Compound & Case & Method & min. Y-F Wiberg bond order (WBO) & Largest Y–F Wiberg bond order & WBI of the Y–O(hydroxide) bond & Wiberg bond index between yttrium and the aqua ligand \\
\hline
aqueous [YF3(OH)(H2O)2]⁻ & distorted octahedral, singlet & ωB97M-V/SMD//B3LYP-D4 with no outer waters & 0.51 & 0.56 & 0.61 & 0.25 \\